Simulation summary

β-MoB2, Na_Mo defect, 1 in 8 by r²SCAN => ΔE_sub 3.42 eV